Computed values

Q: What does PBE+D3 give for a 2D form of ordered InSe0.5S0.5 (Pm, #6) (layer number N = 1)?
A: The effective mass of electrons is 0.21 m_e.

Task: estimate the DFT (PBEsol) result for InGaBAl3P6 (Cm, #8).
Answer: effective mass of electrons 0.27 m_e

Q: What does PBE+D4 give for ordered As2S1.5Se1.5 (Cm, #8)?
A: The effective mass of electrons is 0.17 m_e.

Q: What does GLLB-SC give for a 2D form of SbAsO4?
A: The effective mass of electrons is 0.74 m_e.